First-principles data

Task: estimate the r²SCAN shifted to the HSE06 gap + spin-orbit coupling result for C$_{12}$H$_{12}$BiCl$_3$N$_2$ (P$\bar{1}$).
Answer: refractive index extrapolated to infinite wavelength 1.85, optical dielectric constant 3.41, refractive index at 589 nm 1.90, zero-frequency electronic birefringence Δn(0) 0.193, birefringence Δn at 589 nm 0.211 and ν$_d$ 20